Calculated properties

Compound, Symmetry, Case, Theory, Remark, Result, measured
LaEu3Rh2Si6, No. 191, -, r2SCAN, -, cell volume per atom 21 Å³ per atom, -
Li2CaMo2N4, R-3m, -, r2SCAN, -, formation energy from the elements -0.9 eV/atom, -
RbOH (rubidium hydroxide), No. 87, -, r2SCAN, -, mass density 3.82 g/cm³; energy above the convex hull of competing phases 28 meV/atom; cohesive energy 3.36 eV/atom, RbOH (P21/m): density 3.203 g/cm³ (284 K)
Ba2Ni3Si3P6, No. 155, -, r2SCAN, -, magnetic moment per atom 0.0 Bohr magnetons per atom, -
RhPdAg2Cd4, No. 123, -, r2SCAN+rVV10, -, cell volume per atom 17 Å³ per atom, -
Eu2AlUO6, Fm-3m, -, r2SCAN, -, magnetic moment per atom 1.5 Bohr magnetons per atom, -
LiMg2Mn3O8, No. 8, -, r2SCAN+U, the magnetic order is undecided, "highest magnetic moment on any atom 3.33 μB; magnetization 0.82 T; lowest energy among non-FM spin configurations, referenced to FM 0.0 meV per magnetic atom", -
Hg2BrCl, I4mm, -, r2SCAN+D4, -, magnetic moment per atom 0.0 Bohr magnetons per atom, -
LiFeP2S6, C2, -, r2SCAN+rVV10, -, compression modulus 29 GPa, -
ZrCl2 (zirconium dichloride), No. 62, -, r2SCAN+rVV10, -, mass density 4.00 g/cm³; energy above the convex hull of competing phases 47 meV/atom; cohesive energy 4.86 eV/atom, -
K9Mn2N6, No. 189, -, r2SCAN, -, cell volume per atom 26 Å³ per atom, -
SrNi12, No. 139, -, r2SCAN, -, formation energy from the elements 0.1 eV/atom, -
Cs2ZnPdF6, Fm-3m, -, r2SCAN, -, "highest magnetic moment on any atom 1.42 μB; magnetization 0.00 T; lowest energy among non-FM spin configurations, referenced to FM -20 meV per magnetic atom", -
NaMgAs, P4/nmm, -, HSEsol, -, calculated band-gap energy 1.8 eV, -
CsAuO2, No. 51, -, r2SCANh, -, magnetic moment per atom 0.0 Bohr magnetons per atom, -
KBa2CuO2Cl3, No. 123, "double counting: following, kelvin: 600", "PBEsol+DMFT at 600 K, paramagnetic", -, largest dynamically screened local magnetic moment along a single axis in the paramagnetic phase (DMFT) 0.8 μB; largest equal-time local moment ⟨m_z²⟩^(1/2) from dynamical mean-field theory (DMFT) 0.92 μB, -